First-principles data

r2SCAN predicts that Re2Mg2Si2C (I4/mmm, #139) has a ρ of 7.43 g cm⁻³, a cohesive energy of 5.03 eV atom⁻¹ and a density of states at the Fermi level of 0.45 per eV per atom.

r²SCAN+U predicts that V2KO4 (Pnma, #62) has a ρ of 4.44 g cm⁻³, an E_hull (compound itself excluded from the hull) of 103 meV per atom and a density of states at the Fermi level of 0.21 per eV per atom.